At the GGA-PBEsol level, ordered Cs0.5K0.5GaS2 [I422] shows a bulk elastic modulus of 28 GPa.